DFT results

monoclinic MgZn$_5$O$_6$ in Cm, no. 8 was studied in HSE06, where its calculated band gap equals 2.81 eV.

Within r2SCAN+rVV10, cubic trilithium niobate in I$\bar{4}$3m, no. 217 is found to have a net magnetic moment of 0.00 μB/atom.

orthorhombic KTa$_2$O$_5$ in Cmmm, no. 65 was studied in r2SCAN+rVV10, where its volume equals 12.3 Å³/atom.

cubic MgHfOs$_2$ in Fm$\bar{3}$m, no. 225 was studied in r²SCAN, where its density equals 15.12 g/cm³, its cohesive energy equals 6.22 eV/atom and its states at Fermi level equals 0.962 per eV per atom.